Simulation summary

Within RPBE//PBE0-D3(BJ), the gas-phase reaction CH2CHNH2 → C2H2 + NH3 (remark: not checked against measurements) is found to have a reaction enthalpy at 298 K of 133.2 kJ/mol.
the gas-phase reaction SeH2 + NH3 → SeH(NH2) + H2 was studied in ωB97M(2)//PBE0-D3(BJ) (remark: not checked against measurements), where its reaction enthalpy at 298 K equals 105.4 kJ/mol.
the gas-phase reaction Ti(nPr)Cl3 → TiHCl3 + propene was studied in ωB97M(2)//PBE0-D3(BJ) (remark: not checked against measurements), where its reaction enthalpy at 298 K equals 141.3 kJ/mol.
the formation of GeCl and CH$_{3}$Cl from GeCl$_{2}$ and CH$_{3}$ via gas-phase abstraction was studied in ωB97M-V//ωB97X-D3(BJ), where its reaction enthalpy at 298 K equals 50.7 kJ/mol, its Gibbs energy of reaction at 100 °C and 1 bar equals 54.9 kJ/mol, its Gibbs energy of reaction at 200 °C and 1 bar equals 56.4 kJ/mol, its Gibbs energy of reaction at 300 °C and 1 bar equals 58.2 kJ/mol and its Gibbs energy of reaction at 400 °C and 1 bar equals 60.2 kJ/mol.
Within ωB97M-V//PBE0-D3(BJ), the gas-phase reaction SnCp2 + H2O → SnCp(OH) + CpH (remark: not checked against measurements) is found to have a reaction enthalpy at 298 K of 20.7 kJ/mol, a Gibbs energy of reaction at 298 K and 1 bar of 10 kJ/mol, a Gibbs energy of reaction at 500 K and 1 bar of 2 kJ/mol and a Gibbs energy of reaction at 700 K and 1 bar of -7 kJ/mol.
ligand exchange between AlCl3 and SiH3N(CH3)2 to give Al(N(CH3)2)Cl2 and SiH3Cl in the gas phase was studied in PBE0-D3(BJ)//ωB97X-D3(BJ) (remark: not checked against measurements), where its reaction enthalpy at 298 K equals 9.8 kJ/mol.
the gas-phase reaction Si(iPr)4 → SiH(iPr)3 + propene was studied in ωB97M-V//PBE0-D3(BJ) (remark: not checked against measurements), where its reaction enthalpy at 298 K equals 106.2 kJ/mol, its Gibbs energy of reaction at 298 K and 1 bar equals 46 kJ/mol, its Gibbs energy of reaction at 500 K and 1 bar equals 5 kJ/mol and its Gibbs energy of reaction at 700 K and 1 bar equals -36 kJ/mol.
the gas-phase abstraction Al(CH3)2Cl + OH → Al(CH2)(CH3)Cl + H2O was studied in r2SCAN-D4//ωB97X-D3(BJ), where its reaction enthalpy at 298 K equals -81.5 kJ/mol.
Within r2SCAN+rVV10//PBE0-D3(BJ), the gas-phase reaction Mo(CH2CHCH2)Cp(CO)2 → Mo(CH2CHCH2)Cp(CO) + CO (remark: the same calculation in ωB97M-V missed its lab check; a ground state's spin is unsure) is found to have a reaction enthalpy at 298 K of 230.4 kJ/mol.
the gas-phase reaction AlH(CH3)Br → AlH(CH3) + Br was studied in ωB97M(2)//PBE0-D3(BJ) (remark: not checked against measurements), where its reaction enthalpy at 298 K equals 441.5 kJ/mol.
the gas-phase reaction CH3CH2OH + SiF(OSiH3)3 → HF + Si(OSiH3)3(OCH2CH3) (second reactant: a molecular model of a fluoride; surface modeled: silica) was studied in r2SCAN-D4//ωB97X-D3(BJ) (remark: not checked against measurements), where its reaction enthalpy at 298 K equals 34.6 kJ/mol.
the gas-phase reaction Nb(NtBu)(NEt2)3 + HF → Nb(NtBu)F(NEt2)2 + HNEt2 was studied in ωB97M-V//PBE0-D3(BJ) (remark: not checked against measurements), where its reaction enthalpy at 298 K equals -98.8 kJ/mol, its Gibbs energy of reaction at 298 K and 1 bar equals -114 kJ/mol, its Gibbs energy of reaction at 500 K and 1 bar equals -126 kJ/mol and its Gibbs energy of reaction at 700 K and 1 bar equals -138 kJ/mol.